{"formula": "Si6GeSn5", "sg": "#156", "case": "-3% biaxial strain in the (0001) plane, other dimensions held", "xc": "GFN1-xTB (tight binding)", "energy relative to the unstrained structure [meV/atom]": 22.34, "average in-plane normal stress (+ tensile, − compressive) [GPa]": -4.928}
{"formula": "3R-MoSSe", "case": "-1% biaxial strain in the (0001) plane", "xc": "PBE+D3(BJ)", "energy relative to the unstrained structure [meV/atom]": 2.910, "average in-plane normal stress (+ tensile, − compressive) [GPa]": -2.582}
{"formula": "Zn2Si2S3Te3", "sg": "#12", "case": "+3% shear strain between [001] and [010]", "xc": "PET-OMAD-S (machine-learned potential)", "energy relative to the unstrained structure [meV/atom]": 1.147, "shear component of the stress tensor [GPa]": 0.555}
{"formula": "VCr2AlO6", "sg": "#146", "case": "+1% biaxial strain in the (0001) plane", "xc": "SevenNet-0+D3(BJ) (machine-learned potential)", "remark": "not the ground state", "energy relative to the unstrained structure [meV/atom]": 1.707, "average in-plane normal stress (+ tensile, − compressive) [GPa]": 2.749}
{"formula": "SbVC2", "case": "two-dimensional crystal, +1.2% biaxial strain in its plane", "xc": "r²SCAN", "energy relative to the unstrained structure [meV/atom]": 4.757, "avg. in-plane σ2D (tension > 0) [N/m]": 2.771}
{"formula": "Ge3Si3C2", "sg": "Pmm2", "case": "+2.4% biaxial strain in the (001) plane", "xc": "GGA-PBEsol", "remark": "doubtful", "energy relative to the unstrained structure [meV/atom]": 9.806}
{"formula": "orthorhombic barium metatitanate", "case": "-3% biaxial strain in the (001) plane, other dimensions held", "xc": "rigid-ion Morse (force field)", "remark": "doubtful", "energy relative to the unstrained structure [meV/atom]": 31.38, "average in-plane normal stress (+ tensile, − compressive) [GPa]": -14.06}
{"formula": "AsTe", "sg": "#225", "case": "+2.4% uniaxial strain along [111], other dimensions held", "xc": "CHGNet 0.3.0 (machine-learned potential)", "energy relative to the unstrained structure [meV/atom]": 3.991, "stress along the uniaxial loading direction (positive for tension) [GPa]": 1.542}
{"formula": "In4Al3P3As4", "sg": "#160", "case": "-1% biaxial strain in the (0001) plane", "xc": "PET-OMat-S (machine-learned potential)", "energy relative to the unstrained structure [meV/atom]": 2.117, "average in-plane normal stress (+ tensile, − compressive) [GPa]": -1.346}
{"formula": "Ni2In3", "sg": "#164", "case": "+1.5% biaxial strain in the (11-20) plane, other dimensions held", "xc": "LDA", "remark": "doubtful", "energy relative to the unstrained structure [meV/atom]": 6.375}
{"formula": "TiCrAlC", "sg": "#156", "case": "+3% uniaxial strain along [0001]", "xc": "SevenNet-0 (machine-learned potential)", "energy relative to the unstrained structure [meV/atom]": 5.986, "stress along the uniaxial loading direction (positive for tension) [GPa]": 5.085}
{"formula": "cristobalite-like boron orthophosphate", "case": "+2.25% biaxial strain in the (001) plane", "xc": "r²SCAN", "energy relative to the unstrained structure [meV/atom]": 2.178, "average in-plane normal stress (+ tensile, − compressive) [GPa]": 2.004}
{"formula": "corundum-type In2O3", "sg": "R-3c", "case": "-1% biaxial strain in the (0001) plane", "xc": "GGA-PBE", "energy relative to the unstrained structure [meV/atom]": 2.604, "average in-plane normal stress (+ tensile, − compressive) [GPa]": -2.959}
{"formula": "Pb3Zn2SeTe4", "sg": "C2/m", "case": "+0.8% uniaxial strain along [100]", "xc": "r²SCAN", "energy relative to the unstrained structure [meV/atom]": 0.072, "stress along the uniaxial loading direction (positive for tension) [GPa]": 0.090}
{"formula": "4H-SiC", "sg": "P63mc", "case": "+1.2% biaxial strain in the (0001) plane", "xc": "PET-OMAD-S (machine-learned potential)", "energy relative to the unstrained structure [meV/atom]": 5.214, "average in-plane normal stress (+ tensile, − compressive) [GPa]": 6.575}
{"formula": "Zn2STe", "sg": "P3m1", "case": "-2.25% uniaxial strain along [1-100]", "xc": "GGA-PBEsol", "energy relative to the unstrained structure [meV/atom]": 3.230, "stress along the uniaxial loading direction (positive for tension) [GPa]": -1.671}